Simulation summary

crystal	space group	case	theory	remark	result
tetragonal SrTiO3	I4/mcm, tetragonal	point defect V_Ti, net spin 0 μB at charge -2 and 1 μB at charge -3, in a metastable form at charge -2	HSE06	one charge is never the lowest (negative U); depends on the cell's size; may include a distortion of the host itself	configuration-coordinate difference ΔQ between the q = -2 and q = -3 equilibrium geometries 5.18 amu^½ Å; largest atom displacement on changing charge state, -2/-3 0.92 Å
AlN	-	point defect W_Al, net spin 1 μB at charge +2 and 2 μB at charge +1	HSE06	-	configuration-coordinate difference ΔQ between the q = +2 and q = +1 equilibrium geometries 1.68 amu^½ Å; largest atom displacement on changing charge state, +2/+1 0.10 Å
zinc-blende GaAs	F-43m	Sn on As's site, net spin 1 μB at charge 0 and 0 μB at charge -1	HSE06	-	configuration-coordinate difference ΔQ between the q = 0 and q = -1 equilibrium geometries 1.86 amu^½ Å; largest atom displacement on changing charge state, 0/-1 0.09 Å
O vacancy near the interface of amorphous SiO2 on single-layer MoS2	-	6.5 Å into the amorphous SiO2 from interface 2, at a site bonded to 2 Si	HSE06+D3(BJ)	one site in one model; one charge is only metastable; includes a wider rearrangement of the stack; this method missed its lab check; includes rebonding	configuration-coordinate difference ΔQ between the +2 and 0 charge states 18.7 amu^½ Å